First-principles data

r2SCAN+rVV10 gives C<sub>18</sub>H<sub>16</sub>N<sub>2</sub> (P-1, no. 2) an atomic volume of 8.7 Å3/atom. r2SCAN+rVV10 gives LiScIn<sub>2</sub>I<sub>6</sub> (R3, no. 146) an atomic volume of 36.8 Å3/atom.